Calculated properties

[transition-state theory on r²SCAN+rVV10] amorphous Al2O3 with 7.2×10¹⁴ OH/cm², reaction O-[C4H12NSi]* + MoO2(acac)2 → O-MoO(acac)2(O[C4H12NSi])* (MoO2(acac)2 = bis(acetylacetonato)dioxomolybdenum) at a full inhibitor layer of bis(dimethylamino)dimethylsilane (bound by SiMe2(NMe2)2 + H* → SiC4H12N* + C2H7N; 1.8 per nm²), A = 1.11 nm², P = 10 Pa (remark: not checked against measurements; crowded by its periodic images; one patch of a glass that a learned potential made; the slab has a lower form; with estimated vibrations): log10 of the site-normalised net rate (s⁻¹) at 150 °C, parallel reactions not considered = -25.9, log10 of the site-normalised net rate (s⁻¹) at 250 °C, parallel reactions not considered = -21.9, log10 of the site-normalised net rate (s⁻¹) at 350 °C, parallel reactions not considered = -19.1
[transition-state theory on rev-vdW-DF2//r²SCAN+rVV10] wurtzite CoO(0001) with 5.7 bridging OH per nm² (a model of cobalt's native oxide), reaction Mo(C6H6)2 → Mo(C6H6)* + C6H6, 1.40 nm² cell, gas at 10 Pa (remark: this method missed its lab check on sticking probabilities; a lower path may exist; a structure isn't fully relaxed; this method nearly closes the oxide's gap): log10 of the site-normalised net rate (s⁻¹) at 150 °C, parallel reactions not considered = -2.6, log10 of the site-normalised net rate (s⁻¹) at 250 °C, parallel reactions not considered = -2.1, log10 of the site-normalised net rate (s⁻¹) at 350 °C, parallel reactions not considered = -1.7, log10 of the site-normalised net rate (s⁻¹) at 450 °C, parallel reactions not considered = -1.4
[transition-state theory on r²SCAN+rVV10] Ru(0001), with a full layer of H in fcc hollows, reaction Ru(tmm)(CO)3 → Ru(CO)3* + tmm* (Ru(tmm)(CO)3 = tricarbonyl(trimethylenemethane)ruthenium), 1.01 nm² cell, gas at 10 Pa (remark: this method missed its lab check on sticking probabilities; another reaction may be faster; the product can fall back, so it assumes a further step that takes 1 s; the saddle may be that of another motion; with estimated vibrations): log10 of the site-normalised net rate (s⁻¹) at 150 °C, parallel reactions not considered = -19.5, log10 of the site-normalised net rate (s⁻¹) at 250 °C, parallel reactions not considered = -18.4, log10 of the site-normalised net rate (s⁻¹) at 350 °C, parallel reactions not considered = -17.7, log10 of the site-normalised net rate (s⁻¹) at 450 °C, parallel reactions not considered = -17.1
[transition-state theory on HSE06-D3(BJ)//r²SCAN+rVV10] amorphous HfO2 with 6.7×10¹⁴ OH/cm², reaction O-H* + HfCl4 → O-HfCl3* + HCl at a full inhibitor layer of butyl(dimethylamino)dimethylsilane (bound by SiMe2(nBu)(NMe2) + H* → SiC6H15* + C2H7N; 2.5 per nm²), less one molecule per cell,, A = 1.19 nm², P = 10 Pa (remark: not checked against measurements; one patch of a glass that a learned potential made; with estimated vibrations): log10 of the site-normalised net rate (s⁻¹) at 150 °C, parallel reactions not considered = 0.4, log10 of the site-normalised net rate (s⁻¹) at 250 °C, parallel reactions not considered = 2.8, log10 of the site-normalised net rate (s⁻¹) at 350 °C, parallel reactions not considered = 3.9
[transition-state theory on rev-vdW-DF2//r²SCAN+rVV10] clean copper (111) surface, reaction Ru(chd)(CO)3 → Ru(chd)(CO)2* + CO* (Ru(chd)(CO)3 = tricarbonyl(1,3-cyclohexadiene)ruthenium), A = 0.88 nm², P = 10 Pa (remark: this method missed its lab check on sticking probabilities; a lower, reacted state exists; the product can fall back, so it assumes a further step that takes 1 s): log10 of the site-normalised net rate (s⁻¹) at 150 °C, parallel reactions not considered = -0.5, log10 of the site-normalised net rate (s⁻¹) at 250 °C, parallel reactions not considered = -3.2, log10 of the site-normalised net rate (s⁻¹) at 350 °C, parallel reactions not considered = -4.9, log10 of the site-normalised net rate (s⁻¹) at 450 °C, parallel reactions not considered = -6.2
[transition-state theory on r²SCAN+rVV10] clean tungsten (110) surface, reaction C6H5* + H2 → C6H6 + H* at a full inhibitor layer of C6H6 (bound by C6H6 → C6H5* + ½ H2; 2.7 per nm²), A = 1.48 nm², P = 10 Pa (remark: this method missed its lab check on layers' densities and losses; a lower path may exist; the loss may only thin the layer; the saddle may be that of another motion): log10 of the site-normalised net rate (s⁻¹) at 150 °C, parallel reactions not considered = -14.2, log10 of the site-normalised net rate (s⁻¹) at 250 °C, parallel reactions not considered = -8.3, log10 of the site-normalised net rate (s⁻¹) at 350 °C, parallel reactions not considered = -5.3, log10 of the site-normalised net rate (s⁻¹) at 450 °C, parallel reactions not considered = -3.7
[transition-state theory on r²SCAN+rVV10] amorphous SiO2 with 4.1 OH per nm², reaction O-[C3H9Si]* + CoCp(CO)2 → O-Co(CO)2* + [C3H9Si]C5H5 (CoCp(CO)2 = dicarbonyl(cyclopentadienyl)cobalt) at a full inhibitor layer of (dimethylamino)trimethylsilane (bound by SiMe3(NMe2) + H* → SiC3H9* + C2H7N; 2.8 per nm²), less one molecule per cell,, 1.45 nm² cell, gas at 10 Pa (remark: not checked against measurements; from a constrained structure, not a true saddle; one patch of a glass that a learned potential made; the final products' energy is unknown; the slab has a lower form; with estimated vibrations): log10 of the site-normalised net rate (s⁻¹) at 150 °C, parallel reactions not considered = -41.3, log10 of the site-normalised net rate (s⁻¹) at 250 °C, parallel reactions not considered = -33.5, log10 of the site-normalised net rate (s⁻¹) at 350 °C, parallel reactions not considered = -28.2
[transition-state theory on HSE06-D3(BJ)//r²SCAN+rVV10] amorphous Si3N4 with 4.3 NH2 and 4.3 NH per nm², carrying the product of N-H* + Ru(EtCp)(NC4H4) → N-Ru(EtCp)* + pyrrole, reaction Ru(EtCp)* + H2 → RuH* + EtCpH, A = 1.16 nm², P = 10 Pa (remark: not checked against measurements; a lower path may exist; its edge-sharing tetrahedra may be unusually reactive; one patch of a glass that a learned potential made; the precursor's own reaction is doubtful; the product can fall back, so it assumes a further step that takes 1 s; the saddle covers only part of the step; the slab has a lower form; with estimated vibrations): log10 of the site-normalised net rate (s⁻¹) at 150 °C, parallel reactions not considered = -19.6, log10 of the site-normalised net rate (s⁻¹) at 250 °C, parallel reactions not considered = -18.0, log10 of the site-normalised net rate (s⁻¹) at 350 °C, parallel reactions not considered = -15.8, log10 of the site-normalised net rate (s⁻¹) at 450 °C, parallel reactions not considered = -12.6
[transition-state theory on optB88-vdW//r²SCAN+rVV10] bare (100) face of TiN, reaction Ru(cymene)(chd) → Ru(cymene)* + chd* (Ru(cymene)(chd) = (1,3-cyclohexadiene)(p-cymene)ruthenium) at a full inhibitor layer of acetic acid (bound by AcOH → C2H3O2* + ½ H2; 5.6 per nm²), less one molecule per cell,, A = 1.78 nm², P = 10 Pa (remark: not checked against measurements; from a constrained structure, not a true saddle; the final products' energy is unknown; with estimated vibrations): log10 of the site-normalised net rate (s⁻¹) at 150 °C, parallel reactions not considered = -50.5, log10 of the site-normalised net rate (s⁻¹) at 250 °C, parallel reactions not considered = -41.3, log10 of the site-normalised net rate (s⁻¹) at 350 °C, parallel reactions not considered = -35.0
[transition-state theory on HSE06-D3(BJ)//r²SCAN+rVV10] Si0.5Ge0.5(100), with OH on each dimer's Si and H on its Ge, on alternate sides of the row, reaction Ge-H* + Ru(EtCp)2 → Ge-Ru(EtCp)* + EtCpH (Ru(EtCp)2 = bis(ethylcyclopentadienyl)ruthenium) at a full inhibitor layer of (dimethylamino)trimethylsilane (bound by SiMe3(NMe2) + H* → SiC3H9* + C2H7N; 3.3 per nm²), less one molecule per cell,, 1.22 nm² cell, gas at 10 Pa (remark: not checked against measurements; a higher saddle may lie on the way; from a constrained structure, not a true saddle; one random arrangement of the alloy; the separated products may be too high; with estimated vibrations): log10 of the site-normalised net rate (s⁻¹) at 150 °C, parallel reactions not considered = -35.0, log10 of the site-normalised net rate (s⁻¹) at 250 °C, parallel reactions not considered = -28.5, log10 of the site-normalised net rate (s⁻¹) at 350 °C, parallel reactions not considered = -24.0
[transition-state theory on optB88-vdW//r²SCAN+rVV10] bare RuO2(110), reaction HfCl4 → HfCl3* + Cl*, 1.18 nm² cell, gas at 10 Pa (remark: r2SCAN+rVV10 missed its lab check on sticking probabilities; its electronic state is in doubt; r2SCAN+rVV10's magnetism here may be an artefact): log10 of the site-normalised net rate (s⁻¹) at 150 °C, parallel reactions not considered = 4.2, log10 of the site-normalised net rate (s⁻¹) at 250 °C, parallel reactions not considered = 4.1, log10 of the site-normalised net rate (s⁻¹) at 350 °C, parallel reactions not considered = 4.1, log10 of the site-normalised net rate (s⁻¹) at 450 °C, parallel reactions not considered = 4.0
[transition-state theory on optB88-vdW//r²SCAN+rVV10] uncovered cubic TaN(100) in a distorted form, reaction [C5H4N]* + HfCl4 → Cl* + [C5H4N]HfCl3* at a full inhibitor layer of pyridine (bound by pyridine → C5H4N* + ½ H2; 5.2 per nm²), A = 1.54 nm², P = 10 Pa (remark: not checked against measurements; from a constrained structure, not a true saddle; its electronic state is in doubt; the final products' energy is unknown; the ideal slab's distortion is peculiar to this cell; the reference layer relaxed to a lower form; with estimated vibrations): log10 of the site-normalised net rate (s⁻¹) at 150 °C, parallel reactions not considered = -46.4, log10 of the site-normalised net rate (s⁻¹) at 250 °C, parallel reactions not considered = -37.7, log10 of the site-normalised net rate (s⁻¹) at 350 °C, parallel reactions not considered = -31.8
[transition-state theory on optB88-vdW//r²SCAN+rVV10] clean molybdenum (110) surface, reaction MoF6 → MoF4* + F* + F* at a full inhibitor layer of bis(dimethylamino)dimethylsilane (bound by SiMe2(NMe2)2 → SiC6H17N2* + ½ H2; 2.0 per nm²), A = 1.54 nm², P = 10 Pa (remark: not checked against measurements; an upper limit; the adsorbed precursor is ionized, so this holds only at about one per cell; the inhibitors move aside, over an unknown barrier; with estimated vibrations): log10 of the site-normalised net rate (s⁻¹) at 250 °C, parallel reactions not considered = 4.2, log10 of the site-normalised net rate (s⁻¹) at 400 °C, parallel reactions not considered = 4.1, log10 of the site-normalised net rate (s⁻¹) at 550 °C, parallel reactions not considered = 4.1
[transition-state theory on rev-vdW-DF2//r²SCAN+rVV10] CoSi2(111) (bare, Si-Co-Si termination), reaction HfCl4 → HfCl3* + Cl* at a full inhibitor layer of aniline (bound by aniline → C6H6N* + H*; 3.6 per nm²), less one molecule per cell,, A = 1.10 nm², P = 10 Pa (remark: not checked against measurements; an unconfirmed saddle; the product can fall back, so it assumes a further step that takes 1 s; with estimated vibrations): log10 of the site-normalised net rate (s⁻¹) at 150 °C, parallel reactions not considered = -1.5, log10 of the site-normalised net rate (s⁻¹) at 250 °C, parallel reactions not considered = -3.7, log10 of the site-normalised net rate (s⁻¹) at 350 °C, parallel reactions not considered = -5.2
[transition-state theory on optB88-vdW//r²SCAN+rVV10] hydroxylated monoclinic ZrO2(-111), with 4.5 bridging OH per nm², carrying the product of O-H* + Mo(MeCp)(CO)2(NO) → O-Mo(CO)2(NO)* + MeCpH, reaction Mo(CO)2(NO)* + H2 → Mo(CO)(NO)(H2)* + CO (with further changes of bonds, with the co-reactant's H-H bond parted), A = 1.33 nm², P = 10 Pa (remark: not checked against measurements; other bonds change too; the reference surface relaxed to a lower form): log10 of the site-normalised net rate (s⁻¹) at 150 °C, parallel reactions not considered = -9.2, log10 of the site-normalised net rate (s⁻¹) at 250 °C, parallel reactions not considered = -6.9, log10 of the site-normalised net rate (s⁻¹) at 350 °C, parallel reactions not considered = -5.3, log10 of the site-normalised net rate (s⁻¹) at 450 °C, parallel reactions not considered = -4.1